DFT results

gallium nitride (GaN), copper at the gallium position, charge q = 0, 2S = 2 by DFT (PBEsol) (remark: its small supercell probably lowers the symmetry; rough, as its electronic state depends on the k-points; sensitive to a small gap between the defect's levels) -> on-site force constant of Cu (softest direction) 7.5 eV/Å², on-site force constant of Cu (intermediate direction) 9.4 eV/Å², on-site force constant of Cu (stiffest direction) 12.5 eV/Å²